formula  space group  theory  formation energy from the elements [eV/atom]
MnGa2Al6  P-62c, No. 190  DFT (r2SCAN)  0.05